Computed values

| compound | space group | method | result |
|---|---|---|---|
| KMoSn3 | Pm-3m | r²SCAN | net magnetic moment 0.00 μB per atom |
| Cs2TlGaF6 | Fm-3m | HSE06 | calculated band gap 6.09 eV |
| Cs5GdTeSe3 | Pmn21 | PBE | volume 53.9 Å³ per atom |
| Tl2NiCoCl6 | P4/mmm | r2SCAN+U+rVV10 | largest atomic moment 2.62 μB; magnetisation 0.00 T; lead of parallel spins over the best other order -116 meV per magnetic atom |
| K2HgMnCl6 | I4/m | r2SCAN+U | net magnetic moment 0.00 μB per atom |
| CaPtAs | I4_1md | r²SCAN | density 8.08 g/cm³; energy above competing phases -78 meV/atom; cohesive energy 4.70 eV/atom; states at Fermi level 0.29 per eV per atom |
| Tl2PbSiTe4 | I-42m | HSE06 | calculated band gap 1.05 eV |
| Mo2SiB2 | Cmcm | r²SCAN | formation energy -0.28 eV per atom |
| W2Ni3Si Laves phase | - | r²SCAN | formation energy -0.30 eV per atom |
| BiSbTeSe2 | R3m | r2SCAN+D3 | volume 29.9 Å³ per atom |
| Cs2ReCl2F4 | C2/m | r2SCAN+rVV10 | net magnetic moment 0.00 μB per atom |
| perovskite LuGaO3 | Pnma | PBE | formation energy -2.64 eV per atom |
| Mn2Se3 | R3m | r²SCAN | net magnetic moment 1.60 μB per atom |
| rocksalt thallium(I) bromide | - | PBE | net magnetic moment 0.00 μB per atom |
| Mo3B2Se9 | P-62m | r2SCAN+D4 | calculated band gap 0.79 eV |
| lanthanum diiodide (LaI2) | P-3m1 | r2SCAN+rVV10 | formation energy -1.58 eV per atom |